{"formula": "ScNi6Bi", "sg": "P4/mmm", "xc": "SevenNet-l3i5 (machine-learned potential)", "elastic modulus C44 [GPa]": 63.66, "isotropic Poisson ratio (VRH)": 0.348, "v_L (polycrystal) [km/s]": 4.776, "S-wave velocity of the polycrystalline material [km/s]": 2.304, "Debye temperature from elastic constants [K]": 324.3}
{"formula": "Au1 Fe4 Nb5", "sg": "P4/mmm, no. 123", "xc": "DFT (r2SCAN)", "remark": "doubtful", "elastic modulus C44 [GPa]": 61.00, "isotropic Poisson ratio (VRH)": 0.358, "v_L (polycrystal) [km/s]": 5.039, "S-wave velocity of the polycrystalline material [km/s]": 2.366, "Debye temperature from elastic constants [K]": 319.9}
{"formula": "Hf1 In1 V2", "sg": "P4/mmm, no. 123", "xc": "PET-OMat-S (machine-learned potential)", "remark": "not the ground state", "elastic modulus C44 [GPa]": 80.72, "isotropic Poisson ratio (VRH)": 0.319}
{"formula": "Al1 Co1 Cu1 Ti1", "sg": "F-43m, no. 216", "xc": "DFT (r2SCAN)", "elastic modulus C44 [GPa]": 106.1, "isotropic Poisson ratio (VRH)": 0.317, "v_L (polycrystal) [km/s]": 6.477, "S-wave velocity of the polycrystalline material [km/s]": 3.356, "Debye temperature from elastic constants [K]": 479.4}
{"formula": "Lu2 Mg2 O5", "sg": "P63/mmc, no. 194", "xc": "MACE-MPA-0 (machine-learned potential)", "elastic modulus C44 [GPa]": 50.02, "isotropic Poisson ratio (VRH)": 0.314, "v_L (polycrystal) [km/s]": 5.458, "S-wave velocity of the polycrystalline material [km/s]": 2.841, "Debye temperature from elastic constants [K]": 395.9}
{"formula": "MoAl4", "sg": "I4/m", "xc": "PET-MAD-S 1.6 (machine-learned potential)", "remark": "doubtful: the cell is unstable against strain in DFT", "elastic modulus C44 [GPa]": 104.4, "isotropic Poisson ratio (VRH)": 0.202, "v_L (polycrystal) [km/s]": 7.287, "S-wave velocity of the polycrystalline material [km/s]": 4.455, "Debye temperature from elastic constants [K]": 593.9}
{"formula": "Pt3 S3 Se5 Ti1", "sg": "P3m1, no. 156", "xc": "r²SCAN+D3(BJ)", "elastic modulus C44 [GPa]": 18.82, "isotropic Poisson ratio (VRH)": 0.230}
{"formula": "Ag1 Au2 Co3 Sb6", "sg": "R-3, no. 148", "xc": "PET-OMat-S (machine-learned potential)", "elastic modulus C44 [GPa]": 30.28, "isotropic Poisson ratio (VRH)": 0.341, "v_L (polycrystal) [km/s]": 3.753, "S-wave velocity of the polycrystalline material [km/s]": 1.845, "Debye temperature from elastic constants [K]": 226.0}